HSE06 on r2SCAN geometries predicts that the 108 O atoms in a-InGaO (In:Ga = 3:1) (quenched structure 1, no defects) (remark: such values missed their lab check; a learned potential made the glass) has a mean absolute ¹⁷O quadrupolar coupling constant C_Q over all sites of 3.56 MHz, a site-averaged magnitude of the ¹⁷O NMR quadrupolar coupling C_Q (49 sites with 3 metal atoms in the first coordination shell) of 4.91 MHz and a site-averaged magnitude of the ¹⁷O NMR quadrupolar coupling C_Q (59 sites with 4 metal atoms in the first coordination shell) of 2.45 MHz.
r2SCAN predicts that the 99 O atoms in a-InGaZnO (In:Ga:Zn = 2:1:1) (quenched structure 5, no defects) (remark: such values missed their lab check; a learned potential made the glass) has a mean absolute ¹⁷O quadrupolar coupling constant C_Q over all sites of 3.79 MHz, a site-averaged magnitude of the ¹⁷O NMR quadrupolar coupling C_Q (56 sites with 3 metal atoms in the first coordination shell) of 4.79 MHz and a site-averaged magnitude of the ¹⁷O NMR quadrupolar coupling C_Q (42 sites with 4 metal atoms in the first coordination shell) of 2.41 MHz.
HSE06 on r2SCAN geometries predicts that the 108 O atoms in amorphous In2O3 (quenched structure 4, no defects) (remark: such values missed their lab check; a learned potential made the glass) has a mean absolute ¹⁷O quadrupolar coupling constant C_Q over all sites of 3.10 MHz, a site-averaged magnitude of the ¹⁷O NMR quadrupolar coupling C_Q (32 sites with 3 metal atoms in the first coordination shell) of 4.76 MHz and a site-averaged magnitude of the ¹⁷O NMR quadrupolar coupling C_Q (75 sites with 4 metal atoms in the first coordination shell) of 2.40 MHz.
r2SCAN with semicore states gives the 105 O atoms in a-InGaZnO (In:Ga:Zn = 10:1:1) (quenched structure 3, no defects) (remark: such values missed their lab check; a learned potential made the glass) a mean absolute ¹⁷O quadrupolar coupling constant C_Q over all sites of 2.94 MHz, a site-averaged magnitude of the ¹⁷O NMR quadrupolar coupling C_Q (29 sites with 3 metal atoms in the first coordination shell) of 4.41 MHz and a site-averaged magnitude of the ¹⁷O NMR quadrupolar coupling C_Q (76 sites with 4 metal atoms in the first coordination shell) of 2.37 MHz.